Calculated properties

At the HSE06 on r2SCAN geometries level, an O atom (bonded to 1 In, 1 Ga and 1 Zn; 2.89 Å from the defect) at interstitial H (charge -1; as H on metal; nearest metals Ga at 1.7 Å, Zn at 1.8 Å, Ga at 3.1 Å, In at 3.4 Å and In at 3.5 Å) in reduced-density amorphous InGaZnO₄ (ρ = 4.75 g cm⁻³) (remark: such values missed their lab check; a learned potential made the glass; usually not the lowest form at this charge) shows a C_Q(¹⁷O) of 5.12 MHz.
According to HSE06 on r2SCAN geometries, an O atom (bonded to 2 In and 1 Zn; 2.34 Å from the defect) at interstitial H (charge +1; as a hydroxyl; nearest metals Zn at 2.4 Å, Ga at 2.5 Å, In at 2.7 Å, Zn at 2.8 Å and Ga at 3.1 Å) in amorphous oxide with a metal composition of In:Ga:Zn = 2:1:1 (remark: such values missed their lab check; a learned potential made the glass) has a C_Q(¹⁷O) of 2.86 MHz.
At the HSE06 on r2SCAN geometries level, an O atom (bonded to 1 In and 3 Zn at 1.99 to 2.11 Å) in a-In-Zn-O (cation ratio In:Zn = 1:2) (undefected host, quenched structure no. 1) (remark: such values missed their lab check; a learned potential made the glass) shows a C_Q(¹⁷O) of 2.90 MHz.
According to LAK on r2SCAN geometries, an O atom (bonded to 1 In and 4 Zn; 2.67 Å from the defect) at interstitial H (charge -1; as a hydroxyl; nearest metals Zn at 2.5 Å, Zn at 2.5 Å, Zn at 2.6 Å, In at 2.6 Å and In at 2.6 Å) in a-In-Zn-O (cation ratio In:Zn = 1:1) (remark: such values missed their lab check; a learned potential made the glass; metals trap two of the electrons, and in HSE06 such forms are almost never as stable as charge +1) has a C_Q(¹⁷O) of 3.18 MHz.
According to r2SCAN with semicore states, an O atom (bonded to 1 In, 1 Ga and 2 Zn at 1.96 to 2.17 Å) in amorphous oxide with a metal composition of In:Ga:Zn = 4:2:3 (undefected host, quenched structure no. 2) (remark: such values missed their lab check; a learned potential made the glass) has a C_Q(¹⁷O) of 2.27 MHz.
At the HSE06 on r2SCAN geometries level, an O atom (neighbours Ga at 1.83 Å (which has 4 O), Ga at 2.02 Å (4 O), Zn at 2.12 Å (4 O), In at 2.14 Å (5 O); 1.69 Å from the defect) at an O vacancy (charge +2; the missing O was bonded to 1 In, 1 Ga and 2 Zn; nearest metals Ga at 1.9 Å, In at 2.4 Å, Zn at 2.4 Å, Zn at 2.9 Å and Zn at 3.0 Å) in amorphous oxide with a metal composition of In:Ga:Zn = 3:1:2 (remark: such values missed their lab check; a learned potential made the glass; includes a lasting rearrangement of the glass; the sign means little, as η is near 1) shows a C_Q(¹⁷O) of -2.69 MHz and a ηQ of 0.92.